DFT results

## AlN, Si(Al)-Hf(Al) associate, charge +1, spin 1/2, about C1 symmetry, nucleus: Al with 4 N at 1.88 to 1.91 Å, 5.33 Å from the atom with the most spin
r²SCAN on HSE06 geometries results
remark: sensitive to the k-mesh
e²qQ/h of ²⁷Al: 1.64 MHz
Voronoi atomic spin population ρ: 0.005 electrons